First-principles data

1. Mg4ZnO5 in C2/m: DFT-PBEsol bulk modulus B_0 163 GPa
2. LuScGe2O7 in C2: MACE-MPA-0 (machine-learned potential) bulk modulus B_0 140 GPa